Hg₄Te₃S (P4̄m2)
functional: r2SCAN+rVV10
E_form: -0.15 eV per atom

Mg₂ScSbO₆ (R3)
functional: r2SCAN meta-GGA
E_form: -2.75 eV per atom

LaRhP (I4₁md)
functional: r2SCAN meta-GGA
E_form: -1.40 eV per atom

Sr₄CoTiO₈ (Cmmm)
functional: r2SCAN+U
E_form: -2.83 eV per atom